Calculated properties

revTPSS predicts that NbWMo2Si2Ge6 (Imm2) (remark: doubtful: it includes the strain energy of another functional's geometry) has a heat of formation of -0.36 eV atom⁻¹.
r²SCAN predicts that TiWO3(1 0 0) (C2/m) (slab thickness = 10.4 Å) has a surface energy σ of 1.34 J/m^2.
r²SCAN predicts that MnCoB2(0 1 0) (Pmc2_1) (slab thickness = 4.0 Å) has a N(E) within ~0.2 eV of EF of 0.207 states/eV per atom and a max. atomic spin moment ms of 3.559 μB.
r²SCAN+rVV10 gives ZnC (P6_3/mmc) a lattice parameter a of 2.478 angstrom and a c-axis length of 19.64 angstrom.